With DD-r²SCANH, we obtain for Ga<sub>2</sub>Te<sub>2</sub>BrI [Cm, #8] a calculated energy gap of 2.34 eV.
Calculations on Y2ZnAl3 [P3m1] (on the lattice of Y2ZnGa3) with LDA yield a calculated energy gap of 0.00 eV.
With HLE17, we obtain for Pt4SeS3 [I-42m] a calculated energy gap of 0.20 eV.
With DD-RSH-CAM, we obtain for ZnLuNO [Pmma, #51] a calculated energy gap of 2.81 eV.